We ran HISS on a (010)-oriented surface of SrYAgSTe2 (#63) (t_film = 14.3 Å) and found that its calculated band gap Eg is 1.94 eV.